First-principles data

Q: What does transition-state theory on optB88-vdW//r2SCAN+rVV10 (no better than guessing on published processes) give for the initial uptake of tricarbonyl(trimethylenemethane)ruthenium after the inhibitor hexanethiol (100 Pa; a full layer wherever it stays) on uncovered TiN(100) compared with amorphous SiO2 having an OH density of 4.1 nm⁻² (precursor pressure of 10 Pa) (remark: r2SCAN+rVV10 missed its lab check on sticking probabilities; first steps on ideal surfaces, not a film's selectivity; one patch of a glass that a learned potential made; the reference surface relaxed to a lower form; the slab has a lower form; this approach missed its lab check on selectivity; uptake on TiN(100) may be too low)?
A: The log10(rate on TiN(100) / rate on SiO2) at 150 °C is -79.1.

Q: What does RPBE + transition-state theory with r2SCAN vibrations give for V_Si on Si-terminated I4/mmm Pt2Si(001) (bulk-truncated surface, most stable termination) (remark: the same calculation in r2SCAN missed its lab check on pure metals' adatoms; this ideal face wouldn't be stable in equilibrium)?
A: The log10 D_defect (cm²/s) at 300 °C is -12.4.

Task: estimate the HISS result for oxygen vacancy with incorporated hydrogen near the interface between amorphous Al2O3 and the amorphous In3GaZn2O8 beneath it (1.3 Å from interface 1 on the amorphous In3GaZn2O8 side) (remark: one site in one model; a metastable level in HSE06; the glass itself may hold the carrier; the passivant doesn't stay bonded at the defect; the same calculation in HSE06 missed its lab check).
Answer: +2/+1 trap level above the valence band edge of amorphous In3GaZn2O8 2.47 eV

Task: estimate the DFT-r2SCAN result for an O atom (bonded to 3 In and 1 Ga at 1.93 to 2.57 Å) in In-Ga-O in the amorphous phase (In:Ga at. ratio 1:1) (defect-free, melt-quenched sample 2) (remark: such values missed their lab check; a learned potential made the glass).
Answer: C_Q (e²qQ/h) of ¹⁷O -2.75 MHz and asymmetry ηQ of the quadrupole coupling tensor 0.75

Task: estimate the PBE0-D3(BJ) result for gaseous ZrCl3(SH).
Answer: electric dipole moment 0.63 D, ε_HOMO -8.28 eV, computed energy difference between the LUMO and the HOMO 5.51 eV, E_ZPE 32.0 kJ mol⁻¹, S⦵(298 K) 401 J/(mol K) and harmonic wavenumber of the most intense infrared absorption 422 cm-1

Task: estimate the DFT-r2SCAN result for a free-standing [100] nanowire (d = 0.61 nm) of nickel silicide NiSi2 in Fm-3m, no. 225 (12 atoms per unit cell, composition Ni4Si8, T = 300 K, transport along the wire axis, projected onto atomic spheres) (remark: partly reconstructed from the ideal cut; magnetic here, unlike the bulk, perhaps spuriously; another spin state competes).
Answer: fraction of the ballistic conductance carried by undercoordinated atoms 86.0 %

Q: What does ωB97M-V//ωB97X-D3(BJ) give for gaseous SeO2Cl2 (name: dichlorodioxoselenium) (remark: not checked against measurements)?
A: The vertical ionisation energy (VIE) is 12.11 eV, the AIE is 11.43 eV, the electron affinity (vertical) is 2.02 eV and the vertical photodetachment energy of the anion is 4.91 eV.

Task: estimate the DFT-r2SCAN result for the nitrogen dangling bond (two silicon neighbors) with added hydrogen close to the interface between Si2N2O and (001) silicon (3.2 Å from interface 2 on the amorphous Si2N2O side) (remark: one site in one model; a lower structure may be missing; not checked against measurements).
Answer: binding energy relative to an isolated H atom with the Fermi level at the Si valence band maximum (positive = bound) 4.70 eV, H binding energy with respect to the isolated atom, Fermi energy at the centre of the Si band gap (positive if binding is favourable) 4.32 eV and hydrogen binding energy referenced to the free atom for a Fermi level at the silicon conduction band edge (positive when bound) 3.94 eV

Task: estimate the r2SCAN+rVV10 result for the etch step (*O)3SiCl + HF(g) + H2O(g) → (*O)2SiClF + *OH + H2O(g) (HF breaking the Si-O back bond, with H2O as the proton's relay) on α-cristobalite SiO2(101) with 4.9 single silanols per nm² (1.63 nm² cell) (remark: charges from the smooth valence density).
Answer: Bader charge of the reacting Si atom at the transition state 3.21 e and Bader charge of the reacting F atom at the transition state -0.86 e

Q: What does DFT-PBEsol give for H at the Σ11 (113)[1-10] symmetric tilt grain boundary in fcc Al (one solute atom per 0.93 nm²) (remark: the same calculation in r2SCAN missed its lab check)?
A: The segregation energy from interstitial solution in bulk aluminum to the energetically most favourable site (negative if bound) is -0.14 eV.

Q: What does DFT-HSE06 give for Cr_Si in beta-Si3N4 (total magnetic moment 3 μB for q = -1 and 4 μB for q = -2) (remark: such values missed their lab check)?
A: The FWHM at 0 K of the luminescence from electron capture by a centre of charge -1 is 0.56 eV and the 0 K emission peak width (FWHM) for capture of a VBM hole by the -2 charge state is 0.57 eV.

Task: estimate the r2SCAN+rVV10 result for the reaction Si-H + NH3 → Si-NH2 + H2 of one molecule with one Si-H bond in hydrogenated amorphous silicon carbonitride (SiCN:H) with 21% H (modelled as Si46N32C26H28) (at one 1.49 Å bond picked for a low transition state, with the attacked Si bonded to 1 H and 3 N, and the leaving H to 1 Si) (remark: the glass is a bond-switching model; other bonds change too; this glass's gap and easiest reactions may be those of defects; the highest of 2 saddles).
Answer: transition-state ΔZPE with respect to the free molecule and the bare glass -0.02 eV

Task: estimate the r2SCAN on r2SCAN+rVV10 geometries result for wurtzite AlN with an aluminum vacancy at a 180° domain wall on the (21-30) plane (IDB* wall with one kink per 2.5 unit cells, moving by kink propagation, q = -3, wall area per defect 82 Å²) (remark: not checked against measurements).
Answer: pristine-wall migration barrier for the same area of wall 1.027 eV

Q: What does ωB97M-V/SMD//B3LYP-D4 with no outer waters give for the aqueous equilibrium [GaCl4]⁻ + Cl⁻ ⇌ [GaCl5]²⁻ (remark: this method missed its lab check; the method's mean absolute error on like measurements is 8.1 log units)?
A: The log₁₀ K_bind (25 °C) is -7.3 and the ΔG°_rxn(25 °C) is 41.6 kJ mol⁻¹.

Q: What does DFT-HSE06 give for H_i near the a-Al2O3/a-InGa3Zn2O8 interface (on the a-Al2O3 side, 2.6 Å from interface 1, bonds: 1 O at charge +1, 1 Al at charge -1) (remark: one site in one model; this method missed its lab check)?
A: The spacing of the (q/q−1) and (q+1/q) charge transition levels, U_eff = ε(q/q−1) − ε(q+1/q), at q = 0 is -3.49 eV.

Task: estimate the HSE06 ΔSCF on r2SCAN+rVV10 geometries result for a surface Al atom (bonded to H and 3 O; 0.6 Å above the adsorbate-free surface's top heavy atom) beside reacted trisilylamine (split into H8NSi3 (on Al and O) and H (on Al)) on clean α-Al2O3(0001) surface (at a coverage of 0.73/nm²) (remark: its lab check passed, but had no case like this; other products may be lower).
Answer: Al 2p3/2 CLS relative to the substrate component -1.02 eV

Task: estimate the DFT-r2SCAN result for Au migration by the interstitial mechanism in TiAlN2 in I41/amd (an ordered alloy) (remark: not checked against measurements).
Answer: migration energy along [100] 1.79 eV, activation energy for migration in three dimensions 2.16 eV and solution energy at the highest saddle point, relative to bulk Au 13.92 eV

Q: What does rev-vdW-DF2 give for substitutional Cu on the Si site 0.6 Å below the Ni-terminated δ-Ni2Si(100) surface (cell edges b₀ < a₀ < c₀) (remark: this method missed its lab check on pure metals; the clean slab may be magnetic)?
A: The formation energy of substitutional Cu on the Si site (referenced to the elemental solids) is 2.00 eV.

Task: estimate the r2SCAN-D4//ωB97X-D3(BJ) result for the gas-phase dissociative electron attachment e⁻ + InMe2(PH3) → InMe(PH3)⁻ + CH3 (remark: not checked against measurements).
Answer: thermochemical threshold at 0 K 0.91 eV

Q: What does DFT-PBEsol give for polar orthorhombic (Pca21) Hf0.5Zr0.5O2 with Ga on 6.25% of the cation sites and compensating vacancies on 1.56% of the O sites (epitaxially strained to the (111) plane of the polar phase at +3% biaxial strain, in its own lowest-energy orientation, single Hf15Zr15Ga2O63 SQS) (remark: not checked against measurements; the best-oriented polar phase is strongly distorted)?
A: The minimum pseudocubic lattice parameter is 5.085 Å, the intermediate axis length of the pseudocubic unit cell is 5.126 Å and the longest cell edge in the pseudocubic setting is 5.239 Å.

Task: estimate the CCSD(T)//ωB97X-D3(BJ) result for the gas-phase dissociative electron attachment e⁻ + P(OMe)3 → P(OMe)2 + OCH3⁻ (remark: not checked against measurements).
Answer: thermochemical threshold at 0 K 2.48 eV

Q: What does DD-r2SCAN give for V_Ga in indium gallium zinc oxide InGaZnO4 in P2/m, no. 10 (ordered cation arrangement, net magnetization 1 μB (q = 0), 0 μB (q = -1)) (remark: one charge is never the lowest (negative U); the same atoms are lower as another defect)?
A: The (0/-) level relative to the valence band maximum is 2.45 eV and the (0/-) level's depth below the conduction band minimum is 1.63 eV.

Q: What does r2SCAN+rVV10//rev-vdW-DF2 give for the dissociation of adsorbed MoBr into adsorbed Mo and Br on Si-terminated tetragonal MoSi2(112) (remark: the same calculation in rev-vdW-DF2 missed its lab check)?
A: The ETS − EIS, with the adsorbed reactant as initial state is 1.00 eV.

Task: estimate the DFT-HSE06 result for wurtzite GaN with Ca on 12.5% of the cation sites and compensating vacancies on 4.17% of the N sites (stress-free, one quasi-random Ga42Ca6N46 cell) (remark: not checked against measurements).
Answer: clamped static relative permittivity perpendicular to the c axis 10.35 and εzz (static, z ∥ c) at constant strain 12.57

Task: estimate the HSE06 on r2SCAN geometries result for an H atom (neighbours Zn at 1.83 Å (which has 3 O), In at 1.88 Å (5 O); nearest O at 2.58 and 2.62 Å) at an O vacancy holding one H (charge 0; as H on metal; the missing O was bonded to 2 In and 2 Zn; nearest metals In at 1.9 Å, Zn at 2.0 Å, Zn at 2.2 Å, In at 2.7 Å and Zn at 3.5 Å) in a-InGaZnO (In:Ga:Zn = 1:1:2) (remark: not checked against measurements; a learned potential made the glass; this form is never the stable one in HSE06).
Answer: ¹H isotropic hyperfine coupling constant 53.6 MHz, A_min(¹H) (hyperfine principal value of smallest magnitude) 49.8 MHz, ¹H hyperfine interaction along the principal axis of second-strongest coupling 50.9 MHz and principal hyperfine parameter Aii of ¹H (largest in magnitude) 60.0 MHz

Task: estimate the r2SCAN+rVV10 result for SiH3(NiPr2) adsorbed on monolayer WSe2 (freestanding) (molecular adsorption, coverage 0.66 nm⁻²).
Answer: energy cost of deforming the surface to its adsorbed geometry 0.00 eV, adsorbate distortion energy 0.00 eV, interaction energy of adsorbate and substrate frozen in their adsorbed geometries -0.53 eV and nonlocal dispersion contribution to the adsorption energy -0.42 eV

Q: What does ωB97X-D3(BJ) give for gaseous GeCl3(OPh)⁺ (doublet, cation of: trichloro(phenoxy)germane)?
A: The shortest Ge–Cl bond length (central atom to ligand) is 2.072 Å, the longest Ge(center)–Cl(ligand) distance is 2.088 Å, the d(Ge–O) is 1.850 Å, the θ_min(Cl–Ge–Cl) is 113 °, the largest angle subtended at Ge by two Cl atoms is 115 ° and the minimum Cl-Ge-O angle is 102 °.

Q: What does CCSD(T)//PBE0-D3(BJ) give for the gas-phase reaction AlMe2(NMe2) → AlMe2 + NMe2 (remark: not checked against measurements)?
A: The BDE_298 is 404.0 kJ mol⁻¹.

Q: What does r2SCAN-D4//ωB97X-D3(BJ) give for the gas-phase abstraction SiH4 + OH → SiH3 + H2O?
A: The 298 K reaction enthalpy is -111.2 kJ mol⁻¹.

Q: What does DD-PBE0 on HSE06 geometries give for B_C in 3C-SiC (3C polytype, charge +1, spin 1, about C3v symmetry, nucleus: C with 4 Si at 1.86 to 1.89 Å, 3.17 Å from the atom with the most spin, mean of 3 alike) (remark: the ground state is unsure)?
A: The ¹³C Fermi contact term a is 0.71 MHz, the ¹³C anisotropic hyperfine parameter b (A∥ = a + 2b) is 1.79 MHz and the ∫(ρ↑ − ρ↓) dV over the atom's Voronoi cell is 0.029 electrons.

Task: estimate the LC-ωPBE-D3(BJ)/SMD//B3LYP-D4 result for In-N cleavage by HF(aq) in a model of InN in alkali (cluster: [In(OH)3-NH2]⁻) (3 additional explicit waters, etchant concentration 1 mol/L, via initial coordination of the entering group to the metal) (remark: this method missed its lab check; the change with temperature is unreliable; the metal has fewer neighbors than in many solids, so may react far more easily than its film; the metal may hold too few waters; ωB97M-V's barriers on metals are below measured ones).
Answer: log10(k_Eyring/s⁻¹) per bond at 80 °C with 1 mol/L etchant 7.1

Task: estimate the LAK on r2SCAN geometries result for a Zn atom (neighbours O at 1.94, 1.96 and 1.96 Å; nearest metal In at 2.77 Å; 2.12 Å from the defect) at an O vacancy (charge +1; the missing O was bonded to 2 In and 1 Zn; nearest metals In at 1.6 Å, Zn at 2.1 Å, In at 2.5 Å, In at 2.6 Å and Zn at 2.7 Å) in In-Zn-O in the amorphous phase (In:Zn at. ratio 5:1) (remark: not checked against measurements; a learned potential made the glass; it may ionize in a larger cell; the isotropic part lacks core polarization; this form is never the stable one in HSE06).
Answer: A_iso(⁶⁷Zn) 74.8 MHz, ⁶⁷Zn hyperfine tensor eigenvalue closest to zero 66.1 MHz, ⁶⁷Zn hyperfine principal value (intermediate in magnitude) 68.6 MHz and principal value of A(⁶⁷Zn) with the largest magnitude 89.8 MHz